Calculated properties

[r²SCAN] AgAl3AsPS2 (Pmc21): shear modulus = 29 GPa, Young's modulus = 77 GPa
[r²SCAN] Zr3SiS4 (R-3m): shear modulus = 19 GPa, Young's modulus = 48 GPa
[r²SCAN] FeRh3 (Pm-3m): shear modulus = 124 GPa, Young's modulus = 318 GPa
[r²SCAN] SnIrO4 (Cmmm): shear modulus = 91 GPa, Young's modulus = 241 GPa
[r²SCAN] ErAuSn (P63mc): shear modulus = 47 GPa, Young's modulus = 120 GPa
[DFT-LDA] NbGe2 (Pnma): shear modulus = 92 GPa, Young's modulus = 230 GPa
[r²SCAN] Sr3P2O (P4/mbm): shear modulus = 39 GPa, Young's modulus = 96 GPa
[r²SCAN] Mn7SiSb2 (I4mm): shear modulus = 39 GPa, Young's modulus = 100 GPa
[r²SCAN] Sr2BiNiO6 (P21/c): shear modulus = 50 GPa, Young's modulus = 134 GPa
[r²SCAN+rVV10] AcNbO4 (I-4): shear modulus = 34 GPa, Young's modulus = 92 GPa
[r²SCAN] LaRu2Ge2 (I4/mmm): shear modulus = 66 GPa, Young's modulus = 168 GPa
[r²SCAN] CaSn2P2 (R-3m): shear modulus = 36 GPa, Young's modulus = 86 GPa
[r²SCAN+rVV10] BeP2 (I41/amd): shear modulus = 78 GPa, Young's modulus = 186 GPa
[r²SCAN] Ti4GaAs (P-6m2): shear modulus = 78 GPa, Young's modulus = 195 GPa
[r²SCAN] LiSrCaMg2ScN4 (P21/m): shear modulus = 66 GPa, Young's modulus = 162 GPa
[r²SCAN] Zr3Cu3GeSi2 (Fmmm): shear modulus = 95 GPa, Young's modulus = 234 GPa